Simulation summary

At the HSE06+D3(BJ) level, AlBiGaN in Pmn2₁, orthorhombic (under biaxial strain of +3.6% in the (010) plane) shows a calculated band gap of 0.00 eV.
According to DFT-LDA, AlYZn₂ in Fm-3m, cubic has a calculated band gap of 0.00 eV.
At the HSE level, Al₃Fe₂Ga in Fd-3m, cubic shows a calculated band gap of 0.00 eV.
At the MS-PBEl level, Ag₂AsF₅O in Imm2, orthorhombic shows a calculated band gap of 1.60 eV.
According to r²SCAN, Mn3Ni5 in Cmmm (+2% uniaxial strain along [010], other dimensions held) has a calculated band gap of 0.00 eV.
At the vdW-DF2 level, Mg₂Se₂TeZn in I-4m2, tetragonal ([100], [001] shear strain component = +1.12%) shows a calculated band gap of 1.60 eV.
According to HSEsol, Cl₆InNa₂Sc in R3, rhombohedral (uniaxially strained by +1.5% along [1-100]) has a calculated band gap of 3.66 eV.
According to HSE, C₂CaCdO₆ in R-3, rhombohedral has a calculated band gap of 5.51 eV.
At the HSE level, ClF₃K₂Pd in Amm2, orthorhombic shows a calculated band gap of 3.32 eV.
At the DFT-LDA level, Hf2Pt6C in Fm-3m (on the lattice of Hf2Rh6C) shows a calculated band gap of 0.00 eV.
According to HISS, C12Cl8N4S2 in C2/m (at 1 GPa) has a calculated band gap of 1.47 eV.
At the HSE level, ReSnTeS2Se in Cm (-1.5% biaxial strain in the (010) plane) shows a calculated band gap of 0.00 eV.